First-principles data

crystal; symmetry; case; theory; remark; result
4H-SiC; -; diffusion of the O_{C}-V_{C} complex, path: the lowest for long-range travel within one plane, charge +2; DFT-HSE06; not checked against measurements; migration energy 4.26 eV
Si; -; Fe_{i} diffusion, path: the lowest for long-range travel, charge 0; DFT-r2SCAN; -; migration energy 0.73 eV
Mo2N; I4_1/amd; Ru diffusing by the vacancy mechanism, substituting for Mo, as a complex with a vacant Mo site; DFT-r2SCAN; "not checked against measurements; the host's order may not be its lowest; the perfect host can distort, which makes this less sure; a lower path may be missing; activation energies built on it missed their lab check"; "in-plane migration barrier, (001) plane 2.83 eV; upper bound on the barrier to 3D long-range migration, E_m 2.92 eV; highest transition-state energy among the impurity hops, referenced to the ground-state impurity–vacancy complex 2.52 eV"
Si adatom on the Pd/Si-terminated (11-21) surface of Fe2P-type Pd2Si; -; most stable rearrangement of the surface atoms found with 1×1 periodicity; DFT-r2SCAN; "this method missed its lab check on pure metals' adatoms; the crystal distorts easily, so it may depend on the cell; the path runs obliquely to this direction"; "migration barrier parallel to [11-2] 0.68 eV; Q_∥ (E_f + E_m) for diffusion parallel to [11-2], stoichiometric crystal at 300 °C 1.38 eV; activation energy for migration across [11-2] 0.68 eV; Q_⊥ (E_f + E_m) for diffusion perpendicular to [11-2], stoichiometric crystal at 300 °C 1.38 eV"
anatase TiO2; I41/amd; H migration by the interstitial mechanism, path: the lowest for long-range travel within one plane, charge +1; DFT-HSE06; not checked against measurements; migration energy 0.51 eV
Ti2N; P4_2/mnm; Li_{i} diffusion; RPBE on r2SCAN geometries; "not checked against measurements; too small to resolve in some methods"; "E_m along [001] 0.02 eV; migration barrier in all three dimensions 1.15 eV"
Zr3Al; Pm-3m; Al vacancy; DFT-r2SCAN; this method missed its lab check on diffusion in compounds; "migration energy 2.25 eV; sum of defect formation energy and migration barrier, stoichiometric crystal at 300 °C 4.64 eV"
Mo2C; Pbcn; Cu_{i} diffusion, a < c < b; optB86b-vdW on r2SCAN geometries; not checked against measurements; "E_m along [001] 1.53 eV; migration barrier in all three dimensions 2.27 eV; formation energy of the highest transition state for Cu migration, referenced to bulk Cu 5.31 eV"
beta-Ga2O3; C2/m; Ag migration by the interstitial mechanism, path: the lowest for long-range travel along one line, charge +1; DFT-PBEsol; not checked against measurements; "migration energy 0.14 eV; activation volume for migration (positive when the barrier increases with pressure) -0.2 Å^3; rate of change of the diffusion barrier with equibiaxial tensile strain in the (001) plane -14 meV/%; strain derivative of the migration barrier for uniaxial stress along [100] (tensile strain positive) -8 meV/%"
ZrB2; P6/mmm; Co migration by the vacancy mechanism, on Zr's site, paired with a vacancy of Zr; optB86b-vdW on r2SCAN geometries; "not checked against measurements; an upper bound; a lower path may be missing; activation energies built on it missed their lab check"; "in-plane migration barrier, (001) plane 4.30 eV; highest transition-state energy among the impurity hops, referenced to the ground-state impurity–vacancy complex 1.47 eV"
Nb2N; P-31m; Ru diffusing by the vacancy mechanism, substituting for Nb, as a complex with a vacant Nb site; HSE06 on r2SCAN geometries; "not checked against measurements; a structure wasn't relaxed in its final electronic state; a hybrid on so coarse a k-mesh is unreliable in a metal; activation energies built on it missed their lab check"; in-plane migration barrier, (001) plane 2.97 eV
diffusion of the Al self-interstitial along the coincidence interface of CoAl(110) with Si-terminated 3C-SiC(111); -; matched at 8:11 surface cells, rotated by 12.4°, SiC strained by 3.1% and -3.3%; DFT-r2SCAN; "this method missed its lab check; an idealized interface; metastable, as the host can rebuild around the defect; the host has moments that may be an artifact; not relaxed in its magnetic state; the interface was relaxed in a higher electronic state"; E_m along [1-10] 1.76 eV
Ta adatom on (101)-oriented D022 Al3Ta with an outermost layer of Al; -; unreconstructed surface, lowest-energy termination; RPBE; "the same calculation in r2SCAN missed its lab check on pure metals' adatoms; its lowest form is Ta on Al's site plus Al adatom; a lower path may exist; this ideal face wouldn't be stable in equilibrium"; "migration barrier parallel to [010] 1.35 eV; Q_∥ (E_f + E_m) for diffusion parallel to [010], stoichiometric crystal at 300 °C 1.50 eV; height of the saddle point above the unreconstructed defect for motion along [010] 0.53 eV; activation energy for migration across [010] 2.18 eV; Q_⊥ (E_f + E_m) for diffusion perpendicular to [010], stoichiometric crystal at 300 °C 2.34 eV; height of the saddle point above the unreconstructed defect for motion across [010] 1.36 eV"
C54 TiSi2; Fddd; He_{i} diffusion, path: the lowest for long-range travel; DFT-r2SCAN; not checked against measurements; migration energy 0.26 eV
diffusion of the Ni vacancy along the coincidence interface of NiAl(110) with bcc Ta(110); -; matched at 2:3 surface cells, rotated by 0°, Ta strained by 0.1% and 0.1%; RPBE; "the same calculation in r2SCAN missed its lab check; an idealized interface; may depend on the cell's width"; "E_m along [1-10] 1.88 eV; lowest activation energy for migration along the boundary minus that in the bulk -1.18 eV; migration barrier in the easiest direction minus the bulk's, plus the segregation energy -1.16 eV"
monoclinic HfO2; P2_1/c; Cu_{i} diffusion, path: the lowest for long-range travel, charge +2; DFT-PBEsol; not checked against measurements; migration energy 3.02 eV
WSi2; I4/mmm; In migration by the interstitial mechanism; optB86b-vdW on r2SCAN geometries; "not checked against measurements; a lower, disordered structure isn't counted"; "in-plane migration barrier, (001) plane 1.84 eV; upper bound on the barrier to 3D long-range migration, E_m 3.41 eV"
Al; Fm-3m; Mn migration by the vacancy mechanism, path: the lowest for long-range travel, on Al's site, paired with a vacancy of Al; DFT-r2SCAN; -; migration energy 1.20 eV
diffusion of the Ni self-interstitial along the metastable form of the coincidence interface of Si-terminated NiSi2(111) with N-terminated TiN(111); -; surface cell ratio 7:12, misorientation 10.9°, ε1 = -2.8% and ε2 = -2.8% in TiN; DFT-r2SCAN; "this method missed its lab check; an idealized interface; the defect's lowest form includes an antisite, and might come apart; the clean interface may be only metastable"; "E_m along [-101] 1.90 eV; E_m along [1-21] 1.90 eV"
Co vacancy on Si-terminated fluorite CoSi2(111); -; unreconstructed surface, lowest-energy termination; RPBE; "the same calculation in r2SCAN missed its lab check on pure metals' adatoms; the saddle point is unconfirmed; this ideal face wouldn't be stable in equilibrium"; migration energy 1.20 eV
IrAl; Pm-3m; Al vacancy; DFT-PBEsol; the same calculation in r2SCAN missed its lab check on diffusion in compounds; migration energy 2.44 eV
MoN; Pnma; Cu_{i} diffusion, setting with b shortest and a longest; DFT-r2SCAN; "not checked against measurements; the perfect host can distort, which makes this less sure"; "E_m along [010] 2.00 eV; in-plane migration barrier, (100) plane 2.15 eV; migration barrier in all three dimensions 2.21 eV; formation energy of the highest transition state for Cu migration, referenced to bulk Cu 8.53 eV"
surface V_Si on NiSi(101) (MnP prototype, Si termination); -; most stable rearrangement of the surface atoms found with 1×1 periodicity; DFT-PBEsol; "the same calculation in r2SCAN missed its lab check on pure metals' adatoms; a lower path may exist; this form of the face wouldn't be stable in equilibrium"; "activation energy for migration across [010] 1.82 eV; Q_⊥ (E_f + E_m) for diffusion perpendicular to [010], stoichiometric crystal at 300 °C 2.51 eV"
TaN; P-6m2; W_{i} diffusion; DFT-r2SCAN; not checked against measurements; "in-plane migration barrier, (001) plane 1.91 eV; upper bound on the barrier to 3D long-range migration, E_m 2.82 eV; formation energy of the highest transition state for W migration, referenced to bulk W 16.53 eV"